Computed values

## reaction Rh(CH3C(O)CHC(CH2)O)* → Rh* + CH3C(O)CHC(CH2)O* on Si-terminated MnP-type RhSi(011) (axes b < a < c)
harmonic transition-state theory on RPBE//rev-vdW-DF2 results
base-10 logarithm of the forward reaction rate constant in s⁻¹ at 200 °C: 1.6
base-10 logarithm of the forward reaction rate constant in s⁻¹ at 300 °C: 3.5
base-10 logarithm of the forward reaction rate constant in s⁻¹ at 400 °C: 4.9
base-10 logarithm of the per-site reverse rate constant in s⁻¹ at 300 °C and unit coverages: 5.9

## CH₃CCHN(CH₃)CH₃(a) → CH₃CCN(CH₃)CH₃(a) + H(a) on NiAl(110)-Al/Ni
harmonic transition-state theory on RPBE//rev-vdW-DF2 results
base-10 logarithm of the forward reaction rate constant in s⁻¹ at 200 °C: 7.3
base-10 logarithm of the forward reaction rate constant in s⁻¹ at 300 °C: 8.4
base-10 logarithm of the forward reaction rate constant in s⁻¹ at 400 °C: 9.2
base-10 logarithm of the per-site reverse rate constant in s⁻¹ at 300 °C and unit coverages: 6.5

## MoO₂Cl(ads) → MoO₂(ads) + Cl(ads) on hexagonal MoSi₂(101̄1) (Si termination)
harmonic transition-state theory on RPBE//rev-vdW-DF2 results
base-10 logarithm of the forward reaction rate constant in s⁻¹ at 200 °C: 4.6
base-10 logarithm of the forward reaction rate constant in s⁻¹ at 300 °C: 6.0
base-10 logarithm of the forward reaction rate constant in s⁻¹ at 400 °C: 6.9
base-10 logarithm of the per-site reverse rate constant in s⁻¹ at 300 °C and unit coverages: 7.8

## surface reaction BHF_ads → BH_ads + F_ads on single-crystal Mo(321)
harmonic transition-state theory on RPBE//rev-vdW-DF2 results
base-10 logarithm of the forward reaction rate constant in s⁻¹ at 200 °C: 9.5
base-10 logarithm of the forward reaction rate constant in s⁻¹ at 300 °C: 10.1
base-10 logarithm of the forward reaction rate constant in s⁻¹ at 400 °C: 10.5
base-10 logarithm of the per-site reverse rate constant in s⁻¹ at 300 °C and unit coverages: 2.4

## elementary step Al(C₂H₅)₂* + Ta(CH₃)₃Cl₂* → Al(C₂H₅)₂Cl* + Ta(CH₃)₃Cl* on Al-terminated Al₃Ta(110)
harmonic transition-state theory on r²SCAN+rVV10//rev-vdW-DF2 results
remark: the same calculation in rev-vdW-DF2 missed its lab check on barriers; an adsorbed state has a lower form, perhaps behind a barrier; a lower minimum lies just before the saddle
log10 of the forward rate constant in s⁻¹ at 200 °C, per site at unit coverages: 13.0
log10 of the forward rate constant in s⁻¹ at 300 °C, per site at unit coverages: 13.1
log10 of the forward rate constant in s⁻¹ at 400 °C, per site at unit coverages: 13.1

## the reaction CH2CHC(O)CHCHC* → CH2CHC(O)CHCC* + H* on Rh(211)
harmonic transition-state theory on RPBE//rev-vdW-DF2 results
base-10 logarithm of the forward reaction rate constant in s⁻¹ at 200 °C: 7.4
base-10 logarithm of the forward reaction rate constant in s⁻¹ at 300 °C: 8.4
base-10 logarithm of the forward reaction rate constant in s⁻¹ at 400 °C: 9.2
base-10 logarithm of the per-site reverse rate constant in s⁻¹ at 300 °C and unit coverages: 7.8

## H loss from NH₂NH* to give NH₂N* and H* on the N-terminated (101̄1) facet of epsilon-TaN
harmonic transition-state theory on r²SCAN+rVV10//rev-vdW-DF2 results
remark: the same calculation in rev-vdW-DF2 missed its lab check on barriers
base-10 logarithm of the forward reaction rate constant in s⁻¹ at 200 °C: 5.0
base-10 logarithm of the forward reaction rate constant in s⁻¹ at 300 °C: 6.4
base-10 logarithm of the forward reaction rate constant in s⁻¹ at 400 °C: 7.4
base-10 logarithm of the per-site reverse rate constant in s⁻¹ at 300 °C and unit coverages: -2.2

## CHCHC* → CHC* + CH* on Ru(101̄5)
harmonic transition-state theory on RPBE//rev-vdW-DF2 results
base-10 logarithm of the forward reaction rate constant in s⁻¹ at 200 °C: -0.1
base-10 logarithm of the forward reaction rate constant in s⁻¹ at 300 °C: 2.2
base-10 logarithm of the forward reaction rate constant in s⁻¹ at 400 °C: 3.8
base-10 logarithm of the per-site reverse rate constant in s⁻¹ at 300 °C and unit coverages: -1.4

## the reaction CF3C(O)O* → CF2C(O)O* + F* on Ir(111)
harmonic transition-state theory on r²SCAN+rVV10//rev-vdW-DF2 results
remark: the same calculation in rev-vdW-DF2 missed its lab check on barriers; the barrier may be too low, as DFT didn't follow the whole path
base-10 logarithm of the forward reaction rate constant in s⁻¹ at 200 °C: -2.6
base-10 logarithm of the forward reaction rate constant in s⁻¹ at 300 °C: 0.2
base-10 logarithm of the forward reaction rate constant in s⁻¹ at 400 °C: 2.1
base-10 logarithm of the per-site reverse rate constant in s⁻¹ at 300 °C and unit coverages: 2.4

## Al(C₂H₅)Cl₂* → AlCl₂* + C₂H₅* on Al-terminated θ-CuAl₂(001)
harmonic transition-state theory on optB88-vdW//rev-vdW-DF2 results
remark: the same calculation in rev-vdW-DF2 missed its lab check on barriers
base-10 logarithm of the forward reaction rate constant in s⁻¹ at 200 °C: 4.7
base-10 logarithm of the forward reaction rate constant in s⁻¹ at 300 °C: 6.0
base-10 logarithm of the forward reaction rate constant in s⁻¹ at 400 °C: 6.9
base-10 logarithm of the per-site reverse rate constant in s⁻¹ at 300 °C and unit coverages: 6.5
log10 of the reaction probability per gas-surface collision at 300 °C: 0.0

## CH₃F(a) → CH₃(a) + F(a) on TiN(100)-N/Ti
harmonic transition-state theory on rev-vdW-DF2 results
remark: this method missed its lab check on barriers
base-10 logarithm of the forward reaction rate constant in s⁻¹ at 200 °C: 6.9
base-10 logarithm of the forward reaction rate constant in s⁻¹ at 300 °C: 8.0
base-10 logarithm of the forward reaction rate constant in s⁻¹ at 400 °C: 8.8
base-10 logarithm of the per-site reverse rate constant in s⁻¹ at 300 °C and unit coverages: -7.8
log10 of the reaction probability per gas-surface collision at 300 °C: -4.0

## splitting of adsorbed Al(CH₃CH(CH₂)CH₃)(CH₃) into surface-bound Al(CH₃CH(CH₂)CH₃) and CH₃ fragments on the aluminum-terminated (110) face of Al₃Ti
harmonic transition-state theory on r²SCAN+rVV10//rev-vdW-DF2 results
remark: the same calculation in rev-vdW-DF2 missed its lab check on barriers; no saddle, as the path falls straight to the products
base-10 logarithm of the forward reaction rate constant in s⁻¹ at 200 °C: 11.8
base-10 logarithm of the forward reaction rate constant in s⁻¹ at 300 °C: 11.9
base-10 logarithm of the forward reaction rate constant in s⁻¹ at 400 °C: 11.9
base-10 logarithm of the per-site reverse rate constant in s⁻¹ at 300 °C and unit coverages: 11.7

## the reaction W(C2H5)Cl4* → W(C2H4)Cl4* + H* on W(110)
harmonic transition-state theory on RPBE//rev-vdW-DF2 results
base-10 logarithm of the forward reaction rate constant in s⁻¹ at 200 °C: 1.9
base-10 logarithm of the forward reaction rate constant in s⁻¹ at 300 °C: 3.7
base-10 logarithm of the forward reaction rate constant in s⁻¹ at 400 °C: 5.0
base-10 logarithm of the per-site reverse rate constant in s⁻¹ at 300 °C and unit coverages: -1.9

## Al(C₂H₅)Cl₂(ads) → AlCl₂(ads) + C₂H₅(ads) on γ-TiAl(110) with Al termination
harmonic transition-state theory on optB88-vdW//rev-vdW-DF2 results
remark: the same calculation in rev-vdW-DF2 missed its lab check on barriers; only an estimate, as no saddle converged
base-10 logarithm of the forward reaction rate constant in s⁻¹ at 200 °C: 8.2
base-10 logarithm of the forward reaction rate constant in s⁻¹ at 300 °C: 8.9
base-10 logarithm of the forward reaction rate constant in s⁻¹ at 400 °C: 9.3
base-10 logarithm of the per-site reverse rate constant in s⁻¹ at 300 °C and unit coverages: 11.0
log10 of the reaction probability per gas-surface collision at 300 °C: 0.0

## reaction Co(iPr-amd)* → Co* + iPr-amd* on Co/Si-terminated CoSi(100), iPr-amd: N,N'-diisopropylacetamidinate
harmonic transition-state theory on optB88-vdW//rev-vdW-DF2 results
remark: the same calculation in rev-vdW-DF2 missed its lab check on barriers; DFT didn't follow the whole path
base-10 logarithm of the forward reaction rate constant in s⁻¹ at 200 °C: -0.6
base-10 logarithm of the forward reaction rate constant in s⁻¹ at 300 °C: 1.9
base-10 logarithm of the forward reaction rate constant in s⁻¹ at 400 °C: 3.6
base-10 logarithm of the per-site reverse rate constant in s⁻¹ at 300 °C and unit coverages: 4.1

## surface reaction BHCl₂_ads → BHCl_ads + Cl_ads on single-crystal Cu(111)
harmonic transition-state theory on r²SCAN+rVV10//rev-vdW-DF2 results
remark: the same calculation in rev-vdW-DF2 missed its lab check on barriers
base-10 logarithm of the forward reaction rate constant in s⁻¹ at 200 °C: 10.9
base-10 logarithm of the forward reaction rate constant in s⁻¹ at 300 °C: 11.3
base-10 logarithm of the forward reaction rate constant in s⁻¹ at 400 °C: 11.5
base-10 logarithm of the per-site reverse rate constant in s⁻¹ at 300 °C and unit coverages: 8.9
log10 of the reaction probability per gas-surface collision at 300 °C: 0.0

## the reaction CHC* → C2* + H* on Co/Si-terminated CoSi2(110)
harmonic transition-state theory on optB88-vdW//rev-vdW-DF2 results
remark: the same calculation in rev-vdW-DF2 missed its lab check on barriers
base-10 logarithm of the forward reaction rate constant in s⁻¹ at 200 °C: 0.6
base-10 logarithm of the forward reaction rate constant in s⁻¹ at 300 °C: 2.9
base-10 logarithm of the forward reaction rate constant in s⁻¹ at 400 °C: 4.4
base-10 logarithm of the per-site reverse rate constant in s⁻¹ at 300 °C and unit coverages: 5.7

## CH₃N* → CH₃* + N* on the Mo/N-terminated β-Mo₂N(001) surface
harmonic transition-state theory on optB88-vdW//rev-vdW-DF2 results
remark: the same calculation in rev-vdW-DF2 missed its lab check on barriers
base-10 logarithm of the forward reaction rate constant in s⁻¹ at 200 °C: 2.0
base-10 logarithm of the forward reaction rate constant in s⁻¹ at 300 °C: 3.8
base-10 logarithm of the forward reaction rate constant in s⁻¹ at 400 °C: 5.1
base-10 logarithm of the per-site reverse rate constant in s⁻¹ at 300 °C and unit coverages: 0.6

## *SiH₃F → *SiH₂F + *H on Mo₃Si(110) (Si-terminated)
harmonic transition-state theory on rev-vdW-DF2 results
remark: this method missed its lab check on barriers; no saddle was found on the path
base-10 logarithm of the forward reaction rate constant in s⁻¹ at 200 °C: 9.8
base-10 logarithm of the forward reaction rate constant in s⁻¹ at 300 °C: 10.5
base-10 logarithm of the forward reaction rate constant in s⁻¹ at 400 °C: 10.9
log10 of the reaction probability per gas-surface collision at 300 °C: 0.0

## decomposition of adsorbed Si₂H₆ to 2 SiH₃* on tetragonal WSi₂(112) terminated by Si
harmonic transition-state theory on optB88-vdW//rev-vdW-DF2 results
remark: the same calculation in rev-vdW-DF2 missed its lab check on barriers
base-10 logarithm of the forward reaction rate constant in s⁻¹ at 200 °C: 5.3
base-10 logarithm of the forward reaction rate constant in s⁻¹ at 300 °C: 6.5
base-10 logarithm of the forward reaction rate constant in s⁻¹ at 400 °C: 7.3
base-10 logarithm of the per-site reverse rate constant in s⁻¹ at 300 °C and unit coverages: -5.3
log10 of the reaction probability per gas-surface collision at 300 °C: -4.9

## reaction Ni(CH2CHCH2)(Cp)* → Ni(cyclo[CCHCHCHCH])(CH2CHCH2)* + H* on Si-terminated NiSi2(111) precovered with 5.2 I per nm², cell cross-section 1.15 nm^2
harmonic transition-state theory on r²SCAN+rVV10//rev-vdW-DF2 results
remark: the same calculation in rev-vdW-DF2 missed its lab check on clean surfaces' barriers; the surface itself rearranges; DFT didn't follow the whole path; may be too fast, as any rise to the separated fragments isn't counted
base-10 logarithm of the forward reaction rate constant in s⁻¹ at 200 °C: -9.6
base-10 logarithm of the forward reaction rate constant in s⁻¹ at 300 °C: -5.8
base-10 logarithm of the forward reaction rate constant in s⁻¹ at 400 °C: -3.1
log10 of the reactive sticking coefficient at 300 °C, neglecting site blocking by the layer: -14.8

## CCCC* → 2 C2* on Si-terminated NbSi₂(101̄2)
harmonic transition-state theory on r²SCAN+rVV10//rev-vdW-DF2 results
remark: the same calculation in rev-vdW-DF2 missed its lab check on barriers
base-10 logarithm of the forward reaction rate constant in s⁻¹ at 200 °C: -1.7
base-10 logarithm of the forward reaction rate constant in s⁻¹ at 300 °C: 1.0
base-10 logarithm of the forward reaction rate constant in s⁻¹ at 400 °C: 2.9
base-10 logarithm of the per-site reverse rate constant in s⁻¹ at 300 °C and unit coverages: 8.5

## IrSi(011) surface step from IrCl(CO)₃* + SiH₃* to Ir(CO)₃* + SiH₃Cl* (terminating layer Si, crystal axes b < a < c)
harmonic transition-state theory on RPBE//rev-vdW-DF2 results
remark: only an estimate, as no saddle converged; further bonds break past the saddle
log10 of the forward rate constant in s⁻¹ at 200 °C, per site at unit coverages: 1.4
log10 of the forward rate constant in s⁻¹ at 300 °C, per site at unit coverages: 3.3
log10 of the forward rate constant in s⁻¹ at 400 °C, per site at unit coverages: 4.6
base-10 logarithm of the per-site reverse rate constant in s⁻¹ at 300 °C and unit coverages: 9.5

## the reaction SiH2I* → SiHI* + H* on Ni/Si-terminated NiSi(010) (axes b < a < c)
harmonic transition-state theory on RPBE//rev-vdW-DF2 results
remark: the barrier may be too low, as DFT didn't follow the whole path
base-10 logarithm of the forward reaction rate constant in s⁻¹ at 200 °C: 9.3
base-10 logarithm of the forward reaction rate constant in s⁻¹ at 300 °C: 9.9
base-10 logarithm of the forward reaction rate constant in s⁻¹ at 400 °C: 10.4
base-10 logarithm of the per-site reverse rate constant in s⁻¹ at 300 °C and unit coverages: 4.8